DFT results

ZnSbAsO₆ (space group P4₂nm) / G0W0 from r2SCAN (with r2SCAN's spin-orbit coupling added) / smallest direct bandgap in single-shot GW (G₀W₀) with spin–orbit effects 2.94 eV / computed difference between the direct and fundamental band gaps (G0W0+SOC) 0.00 eV
LiBiS₂ (space group R3̄m) / G0W0 from r2SCAN (with r2SCAN's spin-orbit coupling added) / smallest direct bandgap in single-shot GW (G₀W₀) with spin–orbit effects 1.47 eV / computed difference between the direct and fundamental band gaps (G0W0+SOC) 0.00 eV
Ca3As2O6 (space group R-3) / G0W0 from r2SCAN (with r2SCAN's spin-orbit coupling added) / smallest direct bandgap in single-shot GW (G₀W₀) with spin–orbit effects 6.01 eV / computed difference between the direct and fundamental band gaps (G0W0+SOC) 0.23 eV
WMoS4 (space group Pmma) / G0W0 from r2SCAN (with r2SCAN's spin-orbit coupling added) / smallest direct bandgap in single-shot GW (G₀W₀) with spin–orbit effects 1.94 eV / computed difference between the direct and fundamental band gaps (G0W0+SOC) 0.48 eV